First-principles data

crystal & space group & theory & remark & energy of mixing from CaGe2O5 and MgGe2O5 in the Pbam structure [meV/atom] \\
\hline
CaMg3Ge8O20 & Pm & hybrid DFT (HSE06) & doubtful: it includes the strain energy of another functional's geometry & 5.044 \\